DFT results

- amorphous InGaZnO_x (In/Ga/Zn molar ratio 1/4/1), O atom (bonded to 1 In and 2 Ga; 2.94 Å from the defect) at interstitial H (charge +1; as a hydroxyl; nearest metals Ga at 2.4 Å, Zn at 2.5 Å, In at 2.6 Å, In at 2.8 Å and Zn at 3.4 Å): HSE06 on r²SCAN geometries (remark: such values missed their lab check; a learned potential made the glass) ¹⁷O C_Q 5.19 MHz
- amorphous In-Ga-O with In:Ga = 1:1, O atom (bonded to 1 In and 2 Ga; 3.32 Å from the defect) at an O vacancy (charge +2; the missing O was bonded to 2 In and 1 Ga; nearest metals In at 2.3 Å, In at 2.4 Å, Ga at 3.3 Å, In at 3.4 Å and In at 3.6 Å): r²SCAN (remark: such values missed their lab check; a learned potential made the glass) ¹⁷O C_Q 5.43 MHz, ηQ 0.44
- In₂O₃ in the amorphous phase, O atom (bonded to 4 In; 2.75 Å from the defect) at an O vacancy holding one H (charge +1; as H on metal; the missing O was bonded to 4 In; nearest metals In at 2.1 Å, In at 2.1 Å, In at 2.4 Å, In at 2.5 Å and In at 3.5 Å): HSE06 on r²SCAN geometries (remark: such values missed their lab check; a learned potential made the glass) ¹⁷O C_Q -2.06 MHz
- amorphous In-Zn-O with In:Zn = 5:1, O atom (bonded to 3 In and 1 Zn; 3.85 Å from the defect) at interstitial H (charge -1; as H on metal; nearest metals In at 1.8 Å, In at 2.3 Å, In at 2.5 Å, In at 3.1 Å and In at 3.1 Å): r²SCAN (remark: such values missed their lab check; a learned potential made the glass; usually not the lowest form at this charge; includes a lasting rearrangement of the glass) ¹⁷O C_Q -2.38 MHz, ηQ 0.86
- Ga₂O₃ in the amorphous phase, O atom (neighbours Ga at 1.81 Å (which has 4 O), Ga at 1.87 Å (5 O), Ga at 2.03 Å (6 O); 3.82 Å from the defect) at interstitial H (charge -1; as H on metal; nearest metals Ga at 1.6 Å, Ga at 1.8 Å, Ga at 2.8 Å, Ga at 2.8 Å and Ga at 3.0 Å): HSE06 on r²SCAN geometries (remark: such values missed their lab check; a learned potential made the glass; usually not the lowest form at this charge; includes a lasting rearrangement of the glass) ¹⁷O C_Q 3.64 MHz, ηQ 0.55
- amorphous In-Zn-O with In:Zn = 1:5, O atom (bonded to 4 Zn at 1.94 to 2.03 Å) (the higher in coupling of 2 such), defect-free, quenched sample 5: r²SCAN (remark: such values missed their lab check; a learned potential made the glass) ¹⁷O C_Q -0.97 MHz, ηQ 0.55
- amorphous Ga-Zn-O with Ga:Zn = 1:1, O atom (bonded to 1 Ga and 2 Zn; 2.91 Å from the defect) at an O vacancy (charge +2; the missing O was bonded to 2 Ga and 1 Zn; nearest metals Zn at 1.8 Å, Ga at 2.0 Å, Ga at 2.4 Å, Ga at 3.0 Å and Zn at 3.2 Å): r²SCAN (remark: such values missed their lab check; a learned potential made the glass) ¹⁷O C_Q 5.96 MHz, ηQ 0.64
- amorphous Ga-Zn-O with Ga:Zn = 5:1, O atom (bonded to 2 Ga and 2 Zn; 3.38 Å from the defect) at interstitial H (charge +1; as a hydroxyl; nearest metals Ga at 2.4 Å, Ga at 2.4 Å, Ga at 2.6 Å, Zn at 2.7 Å and Zn at 3.1 Å): r²SCAN (remark: such values missed their lab check; a learned potential made the glass) ¹⁷O C_Q 2.91 MHz, ηQ 0.74
- amorphous In-Ga oxide (In:Ga = 2:1), O atom (bonded to 3 In and 1 Ga at 1.92 to 2.30 Å), defect-free, quenched sample 7: r²SCAN (remark: such values missed their lab check; a learned potential made the glass) ¹⁷O C_Q 3.23 MHz, ηQ 0.86
- amorphous In-Zn-O with In:Zn = 2:1, O atom (bonded to 3 In; to 4 In without the defect; 2.69 Å from the defect) at an O vacancy holding one H (charge -1; as H on metal; the missing O was bonded to 3 In; nearest metals In at 1.8 Å, In at 2.0 Å, In at 3.0 Å, In at 3.5 Å and Zn at 3.5 Å): LAK on r²SCAN geometries (remark: such values missed their lab check; a learned potential made the glass; it may ionize in a larger cell; metals trap two of the electrons, and in HSE06 such forms are almost never as stable as charge +1; includes a lasting rearrangement of the glass; the sign means little, as η is near 1) ¹⁷O C_Q -5.17 MHz
- amorphous InGaZnO_x (In/Ga/Zn molar ratio 1/1/4), O atom (bonded to 2 In and 2 Zn; 2.48 Å from the defect) at an O vacancy holding one H (charge +1; as H on metal; the missing O was bonded to 2 In and 2 Zn; nearest metals In at 1.9 Å, Zn at 2.0 Å, Zn at 2.2 Å, In at 3.0 Å and Ga at 3.0 Å): r²SCAN (remark: such values missed their lab check; a learned potential made the glass) ¹⁷O C_Q -2.69 MHz, ηQ 0.78
- amorphous InGaZnO_x (In/Ga/Zn molar ratio 10/1/1), O atom (bonded to 3 In and 1 Zn at 1.98 to 2.25 Å), defect-free, quenched sample 5: r²SCAN (remark: such values missed their lab check; a learned potential made the glass) ¹⁷O C_Q -2.63 MHz, ηQ 0.41